First-principles data

O₂/α-Al₂O₃(11̄02), hydroxylated (terminal OH: 4.1 nm⁻², bridging OH: 4.1 nm⁻²), not dissociated, surface concentration 0.82E14 cm-2 | r2SCAN+rVV10 | deformation energy of the surface: 0.04 eV | energy cost of distorting the adsorbate from its free geometry to its adsorbed geometry: 0.00 eV | interaction energy of the deformed adsorbate and surface: -0.29 eV | nonlocal correlation contribution to the adsorption energy (dispersion): -0.15 eV | change in zero-point energy upon adsorption: 0.03 eV | harmonic wavenumber of the highest-frequency adsorbate mode: 1581 cm^-1